| Formula | Symmetry | Theory | Result |
|---|---|---|---|
| RbGeAs | R3m | r2SCAN+rVV10 | mh* (ab plane) 1.0 m0; hole effective mass along [001] 0.13 m0 |
| Am1 Cl8 Cs2 | C2/m, no. 12 | r2SCAN+rVV10 | hole effective mass at 19° from the normal to the bc plane 0.88 m0 |